DFT results

Within r2SCAN+rVV10, a neutral Ni-on-Si antisite in orthorhombic TiNiSi in Pnma (24-atom cell, from the pure elements) is found to have a formation energy of 2.38 eV.